First-principles data

r²SCAN gives Li<sub>3</sub>Rh<sub>2</sub>PaS<sub>6</sub> (C2/m) a Rh–S nearest-neighbor distance of 2.46 Å, a Li–S nearest-neighbor distance of 2.50 Å and a Pa–S nearest-neighbor distance of 2.66 Å.